| Compound | Symmetry | Case | Method | Surface energy σ [J/m^2] |
|---|---|---|---|---|
| Ta2Nb3Mo2 | I4mm | (110) surface | r²SCAN | 2.54 |
| Cd2GeSe4 | I-42m | (101) surface | r²SCAN | 0.27 |